Simulation summary

crystal & system & theory & remark & average Bader charge of the S solute atoms [e] \\
\hline
S at the asymmetric 82° grain boundary (-1 3 -2)/(-1 0 1) in C54 TiSi2 & lowest arrangement found, 4.97 solute atoms per nm², with a the shortest axis and c the longest & DFT (r2SCAN) & the solute changed the boundary's structure; a lower structure may exist & -1.17 \\